Task: estimate the r²SCAN, from the optical spectrum result for Au1 Li2 (I4/mcm).
Answer: Drude plasma frequency 6.15 eV

Task: estimate the DFT (r2SCAN) result for H3 Ru1 Ti1 (Cmcm).
Answer: ρ 6.46 g/cm³, energy relative to competing phases 55 meV/atom, crystal binding energy relative to isolated atoms 3.89 eV/atom and density of states at the Fermi energy 0.30 per eV per atom

Q: What does hybrid DFT (HSE06) give for Cl5 In2 N1 O2 (P1)?
A: The theoretical band gap is 4.4 eV.

Task: estimate the DFT (r2SCAN) result for Au2 In1 Li4 Sn1 (R3m).
Answer: smallest principal plasma frequency ħω_p 6.16 eV, solar absorptivity of a planar surface 24 %, localised surface plasmon Q factor (−ε1/ε2) for 633 nm light 3.59, optical reflectance for 633 nm light 86 %, visible light transmittance of a film 10 nm thick 69 % and reflectance difference between polarizations at 633 nm 2 points

Task: estimate the r²SCAN+rVV10 result for RbInSi2S6 (P32).
Answer: ρ 3.03 g/cm³, energy relative to competing phases 8 meV/atom and crystal binding energy relative to isolated atoms 4.13 eV/atom

Task: estimate the the Bethe-Salpeter equation (on r²SCAN's bands) result for CaHBr (P4/nmm).
Answer: lowest singlet exciton binding energy from the Bethe–Salpeter equation 0.519 eV, energy difference ΔE between the first non-dark singlet state and the lowest singlet state 73 meV and singlet–triplet energy gap ΔEST 440.9 meV

Q: What does the Bethe-Salpeter equation (on r²SCAN's bands) give for Be(OH)F (Pna21) (gap: G0W0)?
A: The lowest singlet exciton binding energy from the Bethe–Salpeter equation is 1.564 eV, the energy offset ΔE of the lowest optically bright exciton from the lowest singlet state is 13 meV, the energy difference ΔE between the first non-dark singlet state and the lowest singlet state is 13 meV, the total oscillator strength of the first bright excitonic transition is 2.45 per nm³, the f_osc (first bright exciton, optimal polarization) is 7.3 per nm³ and the singlet–triplet energy gap ΔEST is 376.0 meV.

Q: What does hybrid DFT (HSE06) give for Br1 S1 Y1 (Pnma)?
A: The theoretical direct band gap is 3.92 eV.

Task: estimate the DFT (r2SCAN) result for Mg5 Pd1 (P4/mmm).
Answer: theoretical band gap 0.0 eV

Q: What does r²SCAN+rVV10 give for AlNH2 (P3m1)?
A: The ρ is 1.86 g/cm³, the energy relative to competing phases is 130 meV/atom and the crystal binding energy relative to isolated atoms is 4.01 eV/atom.

Task: estimate the r²SCAN+rVV10 result for Li1 S4 V1 Zn1 (I-4).
Answer: net spin moment 0.0 μB/atom

Q: What does HSE06 with spin-orbit coupling give for antiperovskite Ba3SnO (Pm-3m)?
A: The HSE06+SOC band gap is 0.00 eV, the E_inv (HSE06, negative for inverted bands) is -0.44 eV and the HSE06 topological band gap is 0.00 eV.

Q: What does hybrid DFT (HSE06) give for Ca1 Mg1 O6 Sn2 (R-3)?
A: The theoretical band gap is 4.6 eV.

Task: estimate the r²SCAN+U result for F9 Li11 O4 V2 (R-3m) (remark: the magnetic order is undecided).
Answer: largest atomic magnetic moment 1.45 μB and magnetisation μ0M 0.00 T

Task: estimate the r²SCAN+U result for NiTiO3 (R3c).
Answer: ρ 5.08 g/cm³ and energy relative to competing phases 10 meV/atom
In experiments on NiTiO3 (R-3), the density is 5.097 g/cm³.

Q: What does an independent-particle absorption spectrum (r²SCAN, shifted to HSE06's gap) give for LiSr2ReO6 (R-3)?
A: The 589 nm birefringence is 0.000, the index of refraction at 589 nm is 2.34 and the theoretical absorption onset offset E_onset − Eg is 0.34 eV.

Task: estimate the DFT (r2SCAN) result for NaCON (R-3c).
Answer: volume 11 Å³ per atom

Task: estimate the DFT (r2SCAN) result for Cl1 F1 H1 K1 (Ima2).
Answer: static dielectric constant ε0 7

Task: estimate the hybrid DFT (HSE06) result for Ag1 Bi1 Br6 Li2 (C2).
Answer: theoretical band gap 3.6 eV

Q: What does DFT (r2SCAN) give for 3R-Nb2CS2?
A: The photon-energy span of the hyperbolic band is 0.82 eV, the C* is 6, the CIE 1976 lightness (L*) is 65, the CIE a* is -3, the CIE 1976 colour parameter b* is -6 and the smallest principal plasma frequency ħω_p is 1.84 eV.

Q: What does r²SCAN+D4 give for Cl1 F6 N1 Nb2 (Pma2)?
A: The theoretical band gap is 1.9 eV.

Task: estimate the hybrid DFT (HSE06) result for N2 W1 Zn1 (P6_3/mmc).
Answer: theoretical band gap 0.9 eV

Q: What does optB86b-vdW give for Cl3 H4 N1 (Pnma)?
A: The formation energy from the elements is -0.6 eV/atom.

Q: What does DFT (r2SCAN) give for CaZnAsH (R-3m)?
A: The volume is 18 Å³ per atom.

Q: What does DFT (r2SCAN) give for NaCl-type scandium monoxide?
A: The transparency bandwidth above the lowest plasmon energy is 2.75 eV, the photon-energy span of the hyperbolic band is 0.00 eV, the C* is 4, the CIE 1976 lightness (L*) is 96, the CIE a* is 0.00 and the CIE 1976 colour parameter b* is 4.

Task: estimate the r²SCAN+rVV10 result for TlMo3Te3 (P63/m).
Answer: formation energy from the elements -0.3 eV/atom

Task: estimate the DFT (r2SCAN) result for Na2 Pb1 S2 (P-3m1).
Answer: mean LO-phonon energy ELO 23 meV

Q: What does PBEsol, for the best-conducting or the mean polarisation give for Pt3Ga2Al3Si (Imm2) (wavelength: 532, thickness: 10)?
A: The lowest plasmon energy for the most conductive or the average polarisation is 16.60 eV.

Q: What does DFT (r2SCAN) give for Ag2 Cu1 P1 Se4 (Pmn2_1)?
A: The formation energy from the elements is -0.2 eV/atom.

Q: What does r²SCAN+D4 give for phosphorus tribromide (R-3)?
A: The net spin moment is 0.0 μB/atom.

Q: What does DFT (r2SCAN) give for Ba3 Ge3 Sr2 (Cmcm)?
A: The formation energy from the elements is -0.5 eV/atom.

Q: What does DFT (r2SCAN) give for cubic double perovskite Sr2CrMoO6?
A: The formation energy from the elements is -2.8 eV/atom.